- cubic Fr2MoAgBr6 (Fm-3m, no. 225), Rb atom occupying a Fr lattice site (Rb_Fr), 1 of 8 replaced: GGA-PBEsol substitutional energy 0.09 eV
- tetragonal GeS2 (germanium disulfide) (I-42d, no. 122), Rh atom occupying a Ge lattice site (Rh_Ge), 1 of 10 replaced: MS-B86bl (remark: doubtful: it includes the strain energy of another functional's geometry) substitutional energy 2.19 eV
- Cr23C6 (Fm-3m), Pb substituting for Cr (4-fold site), 1 in 23: TPSS (remark: doubtful: it includes the strain energy of another functional's geometry) substitutional energy 2.17 eV
- trigonal Cd2HgSSe2 (P3m1, no. 156), As atom occupying a Se lattice site (As_Se) (next to 1 Cd and 3 Hg), 1 of 8 replaced: optB88-vdW (remark: doubtful: it includes the strain energy of another functional's geometry) substitutional energy 1.23 eV
- cubic Co2AlGe (Fm-3m, no. 225), Si atom occupying an Al lattice site (Si_Al), 1 of 8 replaced: r2SCAN+rVV10 substitutional energy 0.36 eV
- orthorhombic Mn13Fe3 (Amm2, no. 38), Zn atom occupying a Fe lattice site (Zn_Fe) (next to 2 Fe and 10 Mn), 1 of 6 replaced: HSE06 hybrid DFT (remark: doubtful: it relaxed to a cell whose proportions differ from the given one's by over 8%) substitutional energy 0.06 eV
- tetragonal ordered Ga0.4Al0.6N (I-4m2, no. 119), Sn atom occupying an Al lattice site (Sn_Al) (site 1 of 2), 1 of 15 replaced: r2SCAN+rVV10 substitutional energy 5.62 eV
- RuNi3Al4 (Cmmm), Pt substituting for Ru, 1 in 4: optPBE-vdW substitutional energy -0.40 eV
- Pt3Al (I4/mcm), Ga substituting for Al, 1 in 8: optB88-vdW (remark: doubtful: it includes the strain energy of another functional's geometry) substitutional energy 1.11 eV
- B-type scandium oxide, La atom occupying a Sc lattice site (La_Sc) (site 3 of 3), 1 of 12 replaced: GGA-PBEsol substitutional energy 1.66 eV
- hexagonal LaYNi4Sn2 (P-6m2, no. 187), Cu atom occupying a Ni lattice site (Cu_Ni) (next to 1 La, 4 Ni, 3 Sn and 3 Y), 1 of 16 replaced: MACE-MPA-0 (machine-learned potential) substitutional energy 0.08 eV
- Au5Cu (P-62m), Ag substituting for Au (next to 9 Au and 3 Cu), 1 in 30: HSE06 hybrid DFT substitutional energy -0.07 eV
- C11b molybdenum digermanide, Ni atom occupying a Ge lattice site (Ni_Ge), 1 of 18 replaced: GGA-PBEsol substitutional energy 1.19 eV
- trigonal Nb3TiC2Sn2 (P3m1, no. 156), Al atom occupying a Sn lattice site (Al_Sn) (next to 6 Nb and 6 Sn), 1 of 8 replaced: rev-vdW-DF2 (remark: doubtful: it includes the strain energy of another functional's geometry) substitutional energy -0.49 eV
- tetragonal CoPtO4 (I41md, no. 109), Cu atom occupying a Co lattice site (Cu_Co), 1 of 4 replaced: GGA-PBEsol (remark: doubtful) substitutional energy 1.88 eV
- monoclinic La2Se3 (lanthanum(III) selenide) (P21/m, no. 11), Te atom occupying a Se lattice site (Te_Se) (4-fold site), 1 of 24 replaced: MACE-MPA-0 (machine-learned potential) substitutional energy 0.87 eV